Calculated properties

Mo3B2 [P4/mbm]
functional: r2SCAN+D3(BJ)+SOC
energy of formation: -0.42 eV per atom

KAcSeTe [R3m]
functional: r²SCAN
hole mass (harmonic mean over directions): 0.622 m_e

BaBS3 [P1]
functional: mBEEF
mean electron mass: 1.21 electron masses

Ni3In [Pm-3m]
functional: PET-OMat-S (machine-learned potential)
lowest optical phonon at the zone centre (negative if imaginary): 130.4 cm⁻¹

HfAu5Al [P4/mmm]
functional: r²SCAN
energy of formation: -0.32 eV per atom

Cu2HgGeTeSSe2 [P1]
functional: GGA-PBEsol
energy of formation: -0.21 eV per atom

Sc3GaO [Pmmm]
functional: GGA-PBEsol
bulk modulus: 99 GPa

HfSn2S6 [R-3], at 0.5 gigapascals
functional: PET-OMAD-S+D3(BJ) (machine-learned potential)
remark: without LO-TO splitting
top optical phonon: 332 cm⁻¹

Ba2CuNiGe6 [Amm2], fixed Ba2CuAgGe6 cell
functional: r²SCAN
lowest optical phonon at the zone centre (negative if imaginary): 71.14 cm⁻¹

MoPd5 [Cmmm]
functional: BLYP
calculated band gap: 0.00 eV

barium calcium tungstate [C2/m], +2% [001] uniaxial strain
functional: LDA
energy relative to the unstrained cell: 2.920 meV/atom
uniaxial stress, positive in tension: 3.440 GPa

MgLaPd2Al [I-4m2]
functional: r²SCAN
density of states within about 0.2 eV of the Fermi level: 0.530 states/eV per atom
Drude plasma energy (mean over directions): 4.810 eV
Drude plasma energy (in the basal plane): 5.235 eV
Drude plasma energy (along c): 3.821 eV
resistivity times mean free path, ρλ (mean over directions): 12.99 10⁻¹⁶ Ω m²
resistivity times mean free path, ρλ (in the basal plane): 10.88 10⁻¹⁶ Ω m²

Sc3BiSe4Te2 [Cm]
functional: rVV10
remark: without LO-TO splitting
top optical phonon: 256 cm⁻¹

PbSn4S5 [R-3m]
functional: r²SCAN
volume: 24.9 Å³ per atom

Ga3AlPAs3 [Pmm2], biaxially strained by -1.5% in the (001) plane
functional: r²SCAN
lowest optical phonon at the zone centre (negative if imaginary): 72.00 cm⁻¹
mean electronic relative permittivity: 9.986
long-wavelength refractive index (mean over directions): 3.160

Nb2Cu [I4/mcm]
functional: HSE
volume: 16.0 Å³ per atom